DFT results

When Ge3MoO6 [P312] is calculated with r2SCAN+U, the largest atomic moment is 1.67 μB, the magnetisation is 0.00 T and the lead of parallel spins over the best other order is -418 meV per magnetic atom.
Measurements on AgBr (Fm-3m) find a cohesive energy of 2.55 eV per atom. We ran AFQMC on cohesion (with the RPA's size correction) on rock-salt AgBr [Fm-3m] and found that its cohesive energy by AFQMC is 2.64 eV per atom and its share of the cohesive energy that comes from correlation is 43 %.
When Be4SiN4 [P6_3mc] is calculated with r²SCAN, the volume is 8 Å³/atom.
We ran r²SCAN on WFe2Co9Ga4 [P4/mmm] and found that its density is 9.66 g/cm³, its energy above competing phases is 44 meV/atom, its cohesive energy is 4.58 eV/atom and its states at Fermi level is 0.27 per eV per atom.
We ran r²SCAN on Sr2Zn2SiN4 [I-42m] and found that its volume is 16 Å³/atom.
When Ca2ZrS4 [Cmmm] is calculated with r2SCAN+rVV10, the density is 2.88 g/cm³, the energy above competing phases is 9 meV/atom and the cohesive energy is 5.43 eV/atom.
When Cu2PSe4 [I-42m] is calculated with r2SCAN+rVV10, the density is 5.12 g/cm³, the cohesive energy is 3.40 eV/atom and the states at Fermi level is 0.944 per eV per atom.
When La9Ni5O19 [Fmm2] is calculated with r2SCAN+U, the magnetic moment is 0.0 μB/atom.
When beta-Nb2C [P-31m] is calculated with r²SCAN, the magnetic moment is 0.0 μB/atom.
We ran GGA-PBEsol on Ac2CoN2 [I4/mmm] and found that its volume is 18 Å³/atom.
We ran DD-r2SCANH with spin-orbit coupling on K3SrV3O3H9F23 [P3] and found that its excess of the least direct gap over the band gap by DD-r2SCANH is 0.00 eV.
When Sb2As [P-3m1] is calculated with r²SCAN, the density is 6.22 g/cm³, the energy above competing phases is 15 meV/atom, the cohesive energy is 2.64 eV/atom and the states at Fermi level is 0.08 per eV per atom.